Q: What does DFT-PBEsol give for argon atoms randomly occupying tantalum lattice sites in cubic tantalum (Im-3m, no. 229) (defect-to-lattice-site ratio 3.0:100) (remark: many defects may have changed form on relaxing)?
A: The typical nearest-neighbor distance d(Ar–Ar) is 4.82 Å, the typical dNN(Ar→Ta) is 2.59 Å and the typical nearest-neighbor distance d(Ta–Ta) is 2.79 Å.